DFT results

When the reaction Ru(CH2CHCH2)2(cod)* → Ru(CH2CHCH2)(CH2CCH2)(cod)* + H* on Ru(0001) (cod: 1,5-cyclooctadiene) is calculated with harmonic transition-state theory on rev-vdW-DF2 (remark: this method missed its lab check on barriers; it probably has a faster way to split), the decadic logarithm of the forward rate coefficient in s⁻¹ at 200 °C is 11.9, the decadic logarithm of the forward rate coefficient in s⁻¹ at 300 °C is 12.1, the decadic logarithm of the forward rate coefficient in s⁻¹ at 400 °C is 12.3 and the log10 of the reaction probability per incident gas molecule at 300 °C is 0.0.